First-principles data

DFT-r2SCAN gives Nb3OZr3 in No. 227 a formation energy of -0.83 eV per atom.
DFT-HSE06 gives N3SrTaZn in No. 9 a formation energy of -0.89 eV per atom.
DFT-HSE06 predicts that Lu2NO6PSi in No. 8 has a formation energy of -2.91 eV per atom.
DFT-r2SCAN gives Pb4Hf3TiO12 in Pc a formation energy of -2.70 eV per atom.